When a Ga-site vacancy adjacent to a B atom occupying a Ga lattice site (V_{Ga}–B_{Ga}) in GaN (charge -1, spin 1, about C1 symmetry, nucleus: Ga with 4 N at 1.93 to 2.00 Å, 2.0 Å from the atom with the most spin) is calculated with HSE06 (remark: the isotropic part lacks core polarization), the isotropic hyperfine parameter a(⁶⁹Ga) is -47.6 MHz and the ⁶⁹Ga anisotropic hyperfine parameter b (A∥ = a + 2b) is 1.50 MHz.